First-principles data

According to HSE06, BaIrSiO6 (space group P312) (+4.5% shear strain between [0001] and [11-20]) has a net magnetization of 0.33 μB per atom.
According to PBEsol, K2NaTa3O9 (space group P-3m1) (-2.4% biaxial strain in the (0001) plane) has an atomic volume of 12.2 Å^3/atom.
At the vdW-DF-C09 level, PbF4 (space group C2/c) (remark: doubtful) shows a hole effective mass (harmonic mean over directions) of 1.143 m0.
At the optPBE-vdW level, LaVSe4 (space group I41/a) shows a lowest zone-center optical phonon frequency (negative if imaginary) of 25.06 cm⁻¹.
At the PBEsol level, Lu3IrCo2 (space group P-3m1) shows a net magnetization of 0.08 μB per atom.
At the PBEsol level, ZnTe (space group P6422) (-2.4% biaxial strain in the (11-20) plane) shows a hole effective mass (harmonic mean over directions) of 0.091 m0, an energy relative to the unstrained structure of 9.967 meV per atom and a mean in-plane normal stress in the tension-positive convention of -2.598 GPa. In the lab, unstrained ZnTe (phase not stated) shows a hole mass of 0.6 m_e (300 K, zincblende and wurtzite not distinguished).
At the BEEF-vdW level, TlVF8 (space group Amm2) (+2% uniaxial strain along [001], other dimensions held) shows a calculated band gap of 1.79 eV.
According to PBEsol, MoRu3 (space group Pmm2) has an atomic volume of 13.8 Å^3/atom.
At the PBEsol level, Th2ZrO6 (space group P-3m1) shows a ΔHf of -3.80 eV per atom.
At the LDA level, xenon(II) fluoride (space group I4/mmm) (-0.75% uniaxial strain along [001]) shows a hole effective mass (harmonic mean over directions) of 1.130 m0, an energy relative to the unstrained structure of 0.256 meV per atom and a stress along the uniaxial loading direction (positive for tension) of -0.461 GPa.
According to r2SCAN, LaCoSiP (space group P4/nmm) (on the lattice of LaIrSiP) has a B0 of 64 GPa.
According to r2SCAN, W2NiAg (space group Pmm2) (at 4 GPa) has a cell length a of 2.676 Å, a unit cell dimension b of 4.406 Å, a c of 4.933 Å, a calculated density of 15.25 g cm⁻³, an average distance from each atom to its closest neighbor of 2.646 Å and an average nearest-neighbor distance at the 12-coordinate Ni site of 2.735 Å.
At the HISS level, Mn3Pt2Fe3 (space group R-3m) (at 3 GPa) (remark: not the ground state; doubtful: the run may have ended in a false, metastable or unconverged electronic or spin state) shows a net magnetization of 2.28 μB per atom.
At the HSE06 level, Cd2Pb2SSe3 (space group P3m1) shows a calculated band gap of 1.68 eV.
According to PBEsol+DMFT, Zr2VS4Se2 (space group P3m1) (at 2 GPa) has a largest paramagnetic-state d-shell local moment at long times of 0.673 μB, a maximum instantaneous local moment of a d shell of 1.901 μB and a quasiparticle mass enhancement of 1.630.
At the r2SCAN level, Ni4AgSe8 (space group F-43m) (+1.6% uniaxial strain along [111]) shows an atomic volume of 20.4 Å^3/atom.